[RPBE] trigonal ordered Mg0.5Zn0.5O (P3m1, No. 156), ε_[1-100] = -0.5%, uniaxial: energy difference ΔE with respect to the unstrained lattice = 0.135 meV atom⁻¹, uniaxial tensile stress (negative in compression) = -0.603 GPa
[DFT-PBEsol] monoclinic MgZn2Te3 (Cm, No. 8), ε_[100] = +3%, uniaxial: energy difference ΔE with respect to the unstrained lattice = 4.072 meV atom⁻¹, uniaxial tensile stress (negative in compression) = 1.476 GPa
[DFT-PBE] monoclinic Sn2CSiO8 (C2, No. 5), +2% equibiaxial strain in (100): energy difference ΔE with respect to the unstrained lattice = 1.133 meV atom⁻¹, ⟨σ∥⟩ (tension positive) = 0.869 GPa
[PET-OMat-S (machine-learned potential)] tetragonal Fe2CoPd (P4/mmm, No. 123), -2.4% equibiaxial strain in (001): energy difference ΔE with respect to the unstrained lattice = 4.851 meV atom⁻¹, ⟨σ∥⟩ (tension positive) = -2.314 GPa
[PET-OMat-S (machine-learned potential)] rhombohedral Sc2InGaO6 (R3, No. 146), -0.75% equibiaxial strain in (0001): energy difference ΔE with respect to the unstrained lattice = 1.344 meV atom⁻¹, ⟨σ∥⟩ (tension positive) = -2.550 GPa
[DFT (LDA)] SiGe (Pmma), +2.4% biaxial strain in the (100) plane: energy difference ΔE with respect to the unstrained lattice = 13.85 meV atom⁻¹, ⟨σ∥⟩ (tension positive) = 4.276 GPa
[DFT-PBEsol] W6Ag (Fmmm), -1.6% biaxial strain in the (100) plane (remark: doubtful): energy difference ΔE with respect to the unstrained lattice = 10.33 meV atom⁻¹
[DFT-PBE] tetragonal zircon BiVO4 (I41/amd), +2.4% biaxial strain in the (001) plane: energy difference ΔE with respect to the unstrained lattice = 7.353 meV atom⁻¹, ⟨σ∥⟩ (tension positive) = 3.258 GPa
[GFN1-xTB (tight binding)] titania-II, -2.4% equibiaxial strain in (010): energy difference ΔE with respect to the unstrained lattice = 9.813 meV atom⁻¹, ⟨σ∥⟩ (tension positive) = -7.340 GPa
[DFT-PBEsol] tetragonal Ba2ZrTiO6 (P4/mmm, No. 123), ε_[110] = -1.5%, uniaxial: energy difference ΔE with respect to the unstrained lattice = 2.593 meV atom⁻¹, uniaxial tensile stress (negative in compression) = -3.978 GPa
[DFT-PBE] Sn2GeSeTe2 (P-3m1), +1.6% biaxial strain in the (0001) plane (remark: doubtful): energy difference ΔE with respect to the unstrained lattice = 2.502 meV atom⁻¹
[PET-OMat-S (machine-learned potential)] stishovite (SiO2) (P42/mnm), +0.75% shear strain between [110] and [001]: energy difference ΔE with respect to the unstrained lattice = 0.329 meV atom⁻¹, τ = 1.728 GPa
[DFT-PBEsol] trigonal ordered Cd0.5Hg0.5Te (P3m1, No. 156), ε_[11-20] = -0.5%, uniaxial: energy difference ΔE with respect to the unstrained lattice = 0.087 meV atom⁻¹, uniaxial tensile stress (negative in compression) = -0.172 GPa
[DFT-PBE] alpha-cristobalite GeO2 (P41212), +2% biaxial strain in the (001) plane: energy difference ΔE with respect to the unstrained lattice = 1.312 meV atom⁻¹, ⟨σ∥⟩ (tension positive) = 0.847 GPa
[PW91] Mo3Se5S, ultrathin sheet, in-plane strain: -0.75%, biaxial: energy difference ΔE with respect to the unstrained lattice = 1.718 meV atom⁻¹, mean in-plane 2D stress (positive = tensile) = -1.081 N/m
[SevenNet-l3i5 (machine-learned potential)] trigonal CuFe5Se6 (P-3m1, No. 164), -3% uniaxial deformation along [11-20], cell otherwise fixed (remark: doubtful: a control may not isolate what it is meant to, or may not be quite as described): energy difference ΔE with respect to the unstrained lattice = 6.848 meV atom⁻¹, uniaxial tensile stress (negative in compression) = -3.807 GPa
[PET-OMAD-S (machine-learned potential)] tetragonal BaPbZr2O6 (P4/mmm, No. 123), ε_[110] = -3%, uniaxial: energy difference ΔE with respect to the unstrained lattice = 8.320 meV atom⁻¹, uniaxial tensile stress (negative in compression) = -6.205 GPa
[PET-MAD-S 1.6 (machine-learned potential)] orthorhombic IrMoO5 (Pmma, No. 51), under +3.6% shear between [001] and [010]: energy difference ΔE with respect to the unstrained lattice = 3.316 meV atom⁻¹, τ = 2.530 GPa
[RPBE+D3] tetragonal lithium orthothiophosphate (I-42m, No. 121), ε_[110] = +2%, uniaxial: energy difference ΔE with respect to the unstrained lattice = 0.446 meV atom⁻¹, uniaxial tensile stress (negative in compression) = 0.395 GPa
[MACE-MPA-0 (machine-learned potential)] CuSn4 (Ccce), +3% biaxial strain in the (010) plane, other dimensions held: energy difference ΔE with respect to the unstrained lattice = 14.02 meV atom⁻¹, ⟨σ∥⟩ (tension positive) = 2.747 GPa
[PET-OMat-S (machine-learned potential)] trigonal NbZr2O6 (P-3m1, No. 164), +3.6% equibiaxial strain in (0001): energy difference ΔE with respect to the unstrained lattice = 24.45 meV atom⁻¹, ⟨σ∥⟩ (tension positive) = 9.360 GPa
[SevenNet-l3i5 (machine-learned potential)] orthorhombic Li2Cu2NCl (Immm, No. 71), +1.5% equibiaxial strain in (010): energy difference ΔE with respect to the unstrained lattice = 1.481 meV atom⁻¹, ⟨σ∥⟩ (tension positive) = 0.991 GPa
[MEAM (force field)] tetragonal Zr2Ag (I4/mmm, No. 139), +2% uniaxial deformation along [100], cell otherwise fixed: energy difference ΔE with respect to the unstrained lattice = 3.323 meV atom⁻¹, uniaxial tensile stress (negative in compression) = 2.451 GPa
[PET-OMAD-S (machine-learned potential)] trigonal Na6S5O (P31m, No. 157), (0001) biaxial strain, ε∥ = +3.6%, ε⊥ = 0: energy difference ΔE with respect to the unstrained lattice = 10.54 meV atom⁻¹, ⟨σ∥⟩ (tension positive) = 2.038 GPa
[DFT-PBE] CuPt-ordered InGaP2 (R3m), -2% biaxial strain in the (0001) plane: energy difference ΔE with respect to the unstrained lattice = 9.024 meV atom⁻¹, ⟨σ∥⟩ (tension positive) = -3.090 GPa
[SevenNet-l3i5 (machine-learned potential)] CaBe2CS (P3m1), +3.6% biaxial strain in the (0001) plane, other dimensions held: energy difference ΔE with respect to the unstrained lattice = 23.87 meV atom⁻¹, ⟨σ∥⟩ (tension positive) = 7.414 GPa
[DFT-PBE] trigonal ordered Ga0.5Al0.5N (P3m1, No. 156), +1.5% equibiaxial strain in (0001): energy difference ΔE with respect to the unstrained lattice = 6.316 meV atom⁻¹, ⟨σ∥⟩ (tension positive) = 6.004 GPa
[MACE-MPA-0 (machine-learned potential)] GaAlP2 (P3m1), +1.5% uniaxial strain along [0001]: energy difference ΔE with respect to the unstrained lattice = 2.431 meV atom⁻¹, uniaxial tensile stress (negative in compression) = 2.465 GPa
[PET-MAD-S 1.6 (machine-learned potential)] Ba4AlSn3 (Pmm2), +3.6% biaxial strain in the (001) plane: energy difference ΔE with respect to the unstrained lattice = 17.41 meV atom⁻¹, ⟨σ∥⟩ (tension positive) = 1.896 GPa
[DFT-r2SCAN] perovskite potassium nickel trifluoride (Pm-3m, No. 221), +1.6% equibiaxial strain in (001) (remark: doubtful): energy difference ΔE with respect to the unstrained lattice = 2.835 meV atom⁻¹, ⟨σ∥⟩ (tension positive) = 2.693 GPa
[Stillinger-Weber (force field)] Cd4SSe2Te (P3m1), -0.5% biaxial strain in the (0001) plane: energy difference ΔE with respect to the unstrained lattice = 0.459 meV atom⁻¹, ⟨σ∥⟩ (tension positive) = -0.518 GPa
[PET-OMAD-S (machine-learned potential)] monoclinic ordered Sn0.2Si0.3Ge0.5 (Cm, No. 8), +2.4% equibiaxial strain in (100): energy difference ΔE with respect to the unstrained lattice = 10.46 meV atom⁻¹, ⟨σ∥⟩ (tension positive) = 2.846 GPa